First-principles data

## TaNi2Te2 (Pnma), r2SCAN structure, axes b < a < c
HSE06 + Boltzmann transport with a constant mean free path results
remark: the same calculation in r2SCAN missed its lab check; without dispersion, so weakly bound layers or chains may lie too far apart; the mean Hall coefficient's sign depends on the scattering that is assumed; so anisotropic that a polycrystal's value can lie far from the mean; numerically unsure, as it hardly conducts in one direction
ordinary R_H (B ∥ a, B → 0, 295 K): 6.66 ×10⁻¹⁰ m³/C
low-field ordinary Hall constant at 295 K for a field applied along the b direction (positive if hole-like): -0.693 ×10⁻¹⁰ m³/C
normal Hall coefficient at 295 K in a weak magnetic field parallel to c (negative for n-type conduction): 6.18 ×10⁻¹⁰ m³/C
direction-averaged ordinary low-field Hall coefficient R_H at 295 K (negative for electrons): 4.05 ×10⁻¹⁰ m³/C

## Ta(CH₃O)₅ adsorbate on the Al termination of Al₃Ta(110) with an existing CH₃ adlayer (7.5 CH₃ nm⁻²), 1.86 nm² surface supercell
r²SCAN+rVV10//rev-vdW-DF2 results
remark: a rough estimate, and no saddle; the path's top lies elsewhere
energy cost of forcing the molecule through the layer, with respect to the gas: 0.30 eV

## gaseous TaCl4(NH2), name: amidotetrachlorotantalum
PBE0-D3(BJ)//ωB97X-D3(BJ) results
remark: not checked against measurements
vertical ionisation energy (VIE): 10.41 eV
ionization energy (adiabatic): 9.37 eV
vertical electron affinity (VEA): 1.90 eV
adiabatic EA: 2.12 eV
E(neutral) − E(anion) at the anion's equilibrium geometry: 2.41 eV

## third transition state in the aqueous cleavage of the Si-O bond of Si(OH)3-OZr(OH)3 (a cluster model of a silicate of Zr) by acid hydrolysis with H3O⁺, 3 further explicit waters, etchant at 1 mol/L, associative path; at this point: Si-O breaks
B3LYP-D4/C-PCM results
r(Si–O_leaving): 2.252 Å
imag. freq. (abs. value): 167 1/cm

## reaction Ir(MeCp)(chd)* → Ir(cyclo[C(CH2)CHCHCHCH])(chd)* + H* on Ir(111) precovered with 5.6 NH per nm², 1.61 nm² cell, chd: 1,3-cyclohexadiene
r²SCAN+rVV10//rev-vdW-DF2 results
remark: the same calculation in rev-vdW-DF2 missed its lab check on clean surfaces' barriers; the layer has a lower arrangement that the search missed; the barrier may be too high, as the path starts above the reactants' lowest state; the search may have missed a lower arrangement of the layer
forward barrier E_a,fwd, referenced to the adsorbed reactant: 1.12 eV
transition-state energy relative to the gas-phase reactant: -0.09 eV

## decomposition of adsorbed Ru(CH₃CH(CH₂)CH₃)F₄ into adsorbed RuF₄ and adsorbed CH₃CH(CH₂)CH₃ on the Al-terminated (100) surface of RuAl
rev-vdW-DF2 results
remark: this method missed its lab check; only an estimate, as no saddle converged
forward barrier E_a,fwd, referenced to the adsorbed reactant: 1.82 eV

## the gas-phase reaction WOI4 → WI4 + O
r²SCAN+rVV10//PBE0-D3(BJ) results
remark: not checked against measurements
ΔH_r(T = 298 K): 563.9 kJ mol⁻¹

## α-gallia (R3̄c, No. 167), substitutional titanium impurity at the gallium site, defect charge +1, conc. 1E20 cm-3, w/o free-carrier scattering, directional avg.
r²SCAN + T-matrix and Boltzmann transport results
remark: this method missed its lab check on dopants that give free carriers; the defect's scattering is probably a little low
lattice thermal conductivity κ_L at room temperature including only the force-constant perturbation of the defect: 15.9 W/(m K)

## amorphous Al₂O₃ surface with an OH density of 7.2 nm⁻², full inhibitor layer of pivalic acid (bound by tBuCOOH + OH* → C5H9O2* + H2O), supercell area 1.11 nm², surface density 3.6 molecules per nm²
r²SCAN+rVV10 results
remark: one patch of a glass that a learned potential made; the slab has a lower form
mean O–Al bond distance between adsorbate and surface: 1.94 Å
mean C–Al bond distance between adsorbate and surface: 2.37 Å
mean charge of a molecule's largest adsorbed fragment from Bader analysis: -0.88 e
inhibitor-induced change in the dipole moment of the cell, relative to the uninhibited surface, positive if its positive end points away from the surface: 0.47 e Å

## Si4O5N2 on Si(001), Si atom (bonded to 1 O at 1.65 Å and 3 Si at 2.34 to 2.38 Å; 5.0 Å from the defect's centre; 2.3 Å into the Si from the interface) at interstitial H (charge 0; spin moment 1 μB; 0.4 Å into the Si from the interface) in a stack
r²SCAN ΔSCF on HSE06 geometries results
remark: atoms' shifts narrowly missed their lab check; one small model of the interface; the mean of any spin-split line; the frozen core made Si's shifts 12% too large in test molecules
E_B(Si 2p, with defect) − E_B(Si 2p, same atom without defect): -0.02 eV

## amorphous InGaZnO₄ surface with an OH density of 6.9 nm⁻², reaction O-H* + Ru(tmm)(CO)3 → O-Ru(CO)3(tmm·H)* (Ru(tmm)(CO)3 = tricarbonyl(trimethylenemethane)ruthenium) at a full inhibitor layer of butanethiol (bound by BuSH + OH* → C4H9S* + H2O; 5.2 per nm²), 1.16 nm² surface unit cell
optB88-vdW//r²SCAN+rVV10 results
remark: not checked against measurements; from a constrained structure, not a true saddle; one patch of a glass that a learned potential made; the slab has a lower form
E_TS − E(separated reactants): 4.30 eV
barrier height measured from the adsorbed state: 5.04 eV
inhibitor-induced shift in transition-state energy (inhibited minus uninhibited surface, each at its best site): 4.15 eV

## TiO₂:Be (anatase, 1 Be_Ti and 1 Be_int in 16 formula units), minimum-energy configuration among those examined, symmetry P1, at zero applied stress
HSE06 on r²SCAN+rVV10 geometries results
remark: not checked against measurements
theoretical bandgap: 3.81 eV